{"compound": "MnO8Ra4Ti", "space_group": "Cmmm", "method": "r2SCAN+U", "mass density [g/cm^3]": 8.41, "formation energy ΔE_cp relative to the most competing phases [meV atom⁻¹]": 50}
{"compound": "BeCd4S5", "space_group": "I-4", "method": "G0W0 from r2SCAN", "theoretical G0W0 band gap to which the spectrum is shifted [eV]": 2.96, "theoretical G0W0 band gap [eV]": 2.96}
{"compound": "Ca2Mn3O8", "space_group": "C2/m", "method": "r2SCAN+U", "phonon mean free path at 50% cumulative lattice thermal conductivity at 300 K (BTE, r2SCAN+U) [nm]": 65.3, "relative weight of four-phonon processes in the scattering of heat-conducting phonons at 300 K (r2SCAN+U Boltzmann transport) [%]": 2.6}
{"compound": "Mg2O3V", "space_group": "C2/m", "method": "r2SCAN+U", "formation energy [eV atom⁻¹]": -2.74}
{"compound": "Zr3AuS", "space_group": "Cmcm", "method": "r²SCAN", "mean free path above which phonons carry half of the heat at 300 K (Boltzmann transport, r²SCAN) [nm]": 15.0, "four-phonon (4ph) share of scattering among the phonons responsible for heat transport at 300 K from the Peierls–Boltzmann equation in r2SCAN [%]": 6.0, "lattice thermal conductivity enhancement on isotopic purification at 300 K (r2SCAN) [%]": 5.34}
{"compound": "ordered Mg2.5Zn0.5N2", "space_group": "Pmmn", "system": "(031) facet", "method": "r²SCAN", "remark": "may be polar", "E_surf [J/m^2]": 1.21}
{"compound": "hollandite TiO2", "space_group": "I4/m", "method": "r2SCAN+U", "bulk modulus K [GPa]": 116, "expt.": "TiO2 (rutile, P42/mnm): bulk modulus = 216 GPa (298 K)"}
{"compound": "CuNdRh", "space_group": "Imma", "method": "linear response in r2SCAN", "λ": 0.26}
{"compound": "As3Ge3Rb", "space_group": "Pnma", "method": "phonons at Γ and the response to a field (r2SCAN)", "DC dielectric constant specified in the AMSET settings": 11.4, "effective polar-optical-phonon (POP) energy [meV]": 13}
{"compound": "CaF4Pd", "space_group": "I4/mcm", "method": "HSE", "theoretical energy gap [eV]": 3.44}
{"compound": "MgO4Te", "space_group": "P2_1/c", "method": "Slack's formula on r2SCAN's elastic constants", "κ_lat at 300 K from Slack's equation [W m⁻¹ K⁻¹]": 19.1}
{"compound": "Na5O6Re", "space_group": "C2/m", "method": "r²SCAN", "net magnetization [Bohr magnetons per atom]": 0.00}
{"compound": "Ba2EuNbO6", "space_group": "C2/m", "method": "r²SCAN", "theoretical energy gap [eV]": 0.61}
{"compound": "SrMg2Zn3", "space_group": "P6/mmm", "system": "spin-orbit: if heavy", "method": "anisotropic Eliashberg theory in r2SCAN", "anisotropic Migdal–Eliashberg critical temperature T_c (r²SCAN, SOC-corrected where applicable) [K]": 2.1}
{"compound": "SnTb5Te5", "space_group": "Cm", "system": "element: Te", "method": "r2SCAN+rVV10, harmonic", "r2SCAN frequency of the lowest optical mode at Γ (negative values denote imaginary frequencies) [1/cm]": 59, "highest optical phonon frequency at the Gamma point calculated with r2SCAN without LO/TO splitting [1/cm]": 159, "softest cell-doubling zone-boundary phonon in r2SCAN (imaginary frequencies given as negative) [1/cm]": 35, "largest imaginary phonon frequency (r2SCAN, given as negative, 0 if none) [1/cm]": 0, "highest r2SCAN phonon frequency [1/cm]": 161, "average phonon frequency (r2SCAN) [1/cm]": 104}
{"compound": "CaCd2Te3", "space_group": "Cc", "method": "phonons at Γ and the response to a field (r2SCAN+rVV10)", "DC dielectric constant specified in the AMSET settings": 8.8, "effective polar-optical-phonon (POP) energy [meV]": 20}